Computed values

Crystal  Symmetry  Method  Density of states within about 0.4 eV of the Fermi level [states/eV per atom]
Au4AgCu2Sn5  P3m1  mBEEF  0.368